Ni<sub>4</sub>GaSi in No. 26 by DFT-r2SCAN -> single-crystal elastic constant C11 329 GPa, single-crystal elastic constant C12 167 GPa, single-crystal elastic constant C13 144 GPa, single-crystal elastic constant C22 337 GPa, single-crystal elastic constant C23 123 GPa, single-crystal elastic constant C33 292 GPa
CaLa<sub>6</sub>Mg<sub>5</sub> in No. 65 by DFT-r2SCAN -> single-crystal elastic constant C44 33.0 GPa, single-crystal elastic constant C55 33.8 GPa, single-crystal elastic constant C66 7.4 GPa
AgCNH2S2 in I-42d by DFT-r2SCAN -> single-crystal elastic constant C11 59.4 GPa, single-crystal elastic constant C12 27.0 GPa, single-crystal elastic constant C13 27.9 GPa, single-crystal elastic constant C33 35.6 GPa, single-crystal elastic constant C44 17.9 GPa, single-crystal elastic constant C66 23.5 GPa
AgAlP<sub>2</sub>S<sub>6</sub> in No. 43 by DFT-r2SCAN -> single-crystal elastic constant C44 21.6 GPa, single-crystal elastic constant C55 8.0 GPa, single-crystal elastic constant C66 20.1 GPa
chromium trifluoride (CrF<sub>3</sub>) in No. 62 by r²SCAN+U -> single-crystal elastic constant C44 27.4 GPa, single-crystal elastic constant C55 105 GPa, single-crystal elastic constant C66 23.1 GPa
ZrNbNi<sub>2</sub>Ge<sub>4</sub> in No. 99 by DFT-r2SCAN -> single-crystal elastic constant C11 252 GPa, single-crystal elastic constant C12 101 GPa, single-crystal elastic constant C13 102 GPa, single-crystal elastic constant C33 213 GPa, single-crystal elastic constant C44 112 GPa, single-crystal elastic constant C66 119 GPa
C16H12Cl2CoN8 in P-1 by r²SCAN+rVV10 -> single-crystal elastic constant C24 0.4 GPa, single-crystal elastic constant C25 1.1 GPa, single-crystal elastic constant C26 -8.7 GPa, single-crystal elastic constant C34 0.4 GPa, single-crystal elastic constant C35 6.3 GPa, single-crystal elastic constant C36 0.4 GPa
Cu<sub>2</sub>HgGeTe<sub>3</sub>S in No. 8 by r²SCAN+rVV10 -> single-crystal elastic constant C11 91.7 GPa, single-crystal elastic constant C12 30.6 GPa, single-crystal elastic constant C13 50.2 GPa, single-crystal elastic constant C22 101 GPa, single-crystal elastic constant C23 49.1 GPa, single-crystal elastic constant C33 75.9 GPa
Y<sub>3</sub>Mg<sub>3</sub>Ag<sub>2</sub>Zn in No. 189 by DFT-r2SCAN -> single-crystal elastic constant C11 87.1 GPa, single-crystal elastic constant C12 38.0 GPa, single-crystal elastic constant C13 55.5 GPa, single-crystal elastic constant C33 73.8 GPa, single-crystal elastic constant C44 42.9 GPa
BaCa<sub>2</sub>WN<sub>4</sub> in No. 31 by DFT-r2SCAN -> single-crystal elastic constant C11 131 GPa, single-crystal elastic constant C12 87.4 GPa, single-crystal elastic constant C13 82.7 GPa, single-crystal elastic constant C22 98.8 GPa, single-crystal elastic constant C23 53.2 GPa, single-crystal elastic constant C33 110 GPa
BaAgW<sub>2</sub>O<sub>8</sub> in No. 2 by DFT-r2SCAN -> single-crystal elastic constant C24 20.3 GPa, single-crystal elastic constant C25 -19.5 GPa, single-crystal elastic constant C26 8.2 GPa, single-crystal elastic constant C34 10.6 GPa, single-crystal elastic constant C35 10.6 GPa, single-crystal elastic constant C36 6.9 GPa
Cu<sub>3</sub>TiSe<sub>4</sub> in No. 215 by DFT-r2SCAN -> single-crystal elastic constant C11 63.4 GPa, single-crystal elastic constant C12 15.8 GPa, single-crystal elastic constant C44 11.0 GPa
AgMnOSe in No. 129 by DFT-r2SCAN -> single-crystal elastic constant C11 115 GPa, single-crystal elastic constant C12 82.3 GPa, single-crystal elastic constant C13 51.1 GPa, single-crystal elastic constant C33 89.9 GPa, single-crystal elastic constant C44 13.1 GPa, single-crystal elastic constant C66 52.5 GPa
C<sub>12</sub>H<sub>12</sub>Cl<sub>4</sub>CuN<sub>2</sub> in No. 2 by r²SCAN+rVV10 -> single-crystal elastic constant C45 -3.2 GPa, single-crystal elastic constant C46 -2.0 GPa, single-crystal elastic constant C56 -2.2 GPa
Zr<sub>6</sub>O<sub>11</sub> in No. 25 by DFT-r2SCAN -> single-crystal elastic constant C44 11.2 GPa, single-crystal elastic constant C55 27.2 GPa, single-crystal elastic constant C66 153 GPa
Ba<sub>3</sub>In<sub>4</sub>Al<sub>2</sub> in No. 12 by DFT-r2SCAN -> single-crystal elastic constant C46 -2.8 GPa
tetragonal bismuthyl bromide in No. 129 by r²SCAN+rVV10 -> single-crystal elastic constant C11 126 GPa, single-crystal elastic constant C12 61.4 GPa, single-crystal elastic constant C13 24.8 GPa, single-crystal elastic constant C33 31.7 GPa, single-crystal elastic constant C44 21.5 GPa, single-crystal elastic constant C66 58.2 GPa
SrCaZnAs<sub>2</sub> in No. 36 by r²SCAN+rVV10 -> single-crystal elastic constant C44 28.7 GPa, single-crystal elastic constant C55 41.2 GPa, single-crystal elastic constant C66 49.1 GPa
Mg4MnSe5 in I-4 by r²SCAN+rVV10 -> single-crystal elastic constant C16 7.2 GPa
Ca<sub>4</sub>PdGe<sub>3</sub> in No. 25 by DFT-r2SCAN -> single-crystal elastic constant C44 26.9 GPa, single-crystal elastic constant C55 30.0 GPa, single-crystal elastic constant C66 33.2 GPa
Ca<sub>8</sub>AuGa<sub>2</sub> in No. 12 by DFT-r2SCAN -> single-crystal elastic constant C46 3.2 GPa
Y<sub>2</sub>ScS<sub>3</sub> in No. 164 by DFT-r2SCAN -> single-crystal elastic constant C11 165 GPa, single-crystal elastic constant C12 54.8 GPa, single-crystal elastic constant C13 82.5 GPa, single-crystal elastic constant C33 140 GPa, single-crystal elastic constant C44 81.1 GPa, single-crystal elastic constant C14 35.2 GPa
YOS in Cmce by DFT-r2SCAN -> single-crystal elastic constant C11 174 GPa, single-crystal elastic constant C12 56.8 GPa, single-crystal elastic constant C13 56.4 GPa, single-crystal elastic constant C22 214 GPa, single-crystal elastic constant C23 81.7 GPa, single-crystal elastic constant C33 217 GPa
Ag<sub>2</sub>CuGeSe<sub>4</sub> in No. 82 by DFT-r2SCAN -> single-crystal elastic constant C11 72.1 GPa, single-crystal elastic constant C12 58.4 GPa, single-crystal elastic constant C13 53.0 GPa, single-crystal elastic constant C33 65.5 GPa, single-crystal elastic constant C44 18.3 GPa, single-crystal elastic constant C66 23.7 GPa